Computed values

TaN [Fm-3m], random substitution of nitrogen by chlorine, concentration 24% on the nitrogen sublattice, 12.0 per 100 sites overall
functional: DFT (PBEsol)
remark: the perfect host distorts too; the lattice partly rebuilt itself on relaxing; a cell changed shape, which a film might not allow; not fully relaxed
minimum interatomic distance r_min for Cl-Cl pairs: 2.67 angstrom
closest Cl···N contact: 2.54 angstrom
closest Cl···Ta contact: 2.36 angstrom
minimum interatomic distance r_min for N-N pairs: 2.52 angstrom
closest N···Ta contact: 1.94 angstrom
minimum interatomic distance r_min for Ta-Ta pairs: 2.54 angstrom

RhSi [Pnma], randomly placed Cl atoms on Si sites, 6.0 per 100 lattice sites, or 12% of the Si sites
functional: DFT (PBEsol)
remark: a cell changed shape, which a film might not allow
minimum interatomic distance r_min for Cl-Cl pairs: 2.90 angstrom
closest Cl···Si contact: 2.82 angstrom
closest Cl···Rh contact: 2.34 angstrom
minimum interatomic distance r_min for Si-Si pairs: 2.59 angstrom
closest Si···Rh contact: 2.28 angstrom
minimum interatomic distance r_min for Rh-Rh pairs: 2.71 angstrom